Calculated properties

Within transition-state theory on HSE06-D3(BJ)//r2SCAN+rVV10 with a ωB97M-V cluster correction, the etch step (*Si)GeCl3 + HCl(g) → *SiH + GeCl4(g) (HCl breaking the last Ge-Si back bond) on H-Si(111) surface with each top Si atom singly terminated (supercell cross-section 1.15 nm²) (remark: r2SCAN+rVV10 missed its lab check on barriers) is found to have a common logarithm of the rate in s⁻¹ per empty site for crossing the barrier from the gas at 1 Torr and 25 °C of -39.1, a common logarithm of the rate in s⁻¹ per empty site for crossing the barrier from the gas at 1 Torr and 250 °C of -21.0, a common logarithm of the rate in s⁻¹ per empty site for crossing the barrier from the gas at 1 Torr and 600 °C of -11.3, a log₁₀[k(25 °C)/s⁻¹] for reaction from the adsorbed complex of -33.6 and a log₁₀[k(250 °C)/s⁻¹] for reaction from the adsorbed complex of -14.2.